## amorphous SiO2 with 4.1 OH per nm², reaction O-H* + BuCN → O-(BuCN·H)* (BuCN = pentanenitrile), 1.45 nm² cell, gas at 10 Pa
transition-state theory on rev-vdW-DF2//r2SCAN+rVV10 results
remark: this method missed its lab check on sticking probabilities; a lower path may exist; one patch of a glass that a learned potential made; the product can fall back, so it assumes a further step that takes 1 s; the slab has a lower form
log10(r$_{net}$ / s⁻¹) per site at 150 °C, competing reactions neglected: -11.5
log10(r$_{net}$ / s⁻¹) per site at 250 °C, competing reactions neglected: -12.0
log10(r$_{net}$ / s⁻¹) per site at 350 °C, competing reactions neglected: -12.4
log10(r$_{net}$ / s⁻¹) per site at 450 °C, competing reactions neglected: -12.7